First-principles data

scalar-relativistic LDA run on free pair of neutral hafnium and thallium atoms, lowest state found, classical two-body scattering using the repulsive portion of V(R), COM collision energy (remark: not checked against measurements) finished: momentum-transfer cross section at 100 eV = 5.76 Å², momentum-transfer cross section at 300 eV = 3.76 Å², momentum-transfer cross section at 1000 eV = 2.23 Å², momentum-transfer cross section at 3000 eV = 1.31 Å²
scalar-relativistic LDA run on an isolated pair of neutral Os and Hg atoms, lowest electronic state found, classical scattering by the repulsive part of the potential, by centre-of-mass energy (remark: not checked against measurements) finished: momentum-transfer cross section at 100 eV = 5.73 Å², momentum-transfer cross section at 300 eV = 3.81 Å², momentum-transfer cross section at 1000 eV = 2.28 Å², momentum-transfer cross section at 3000 eV = 1.34 Å²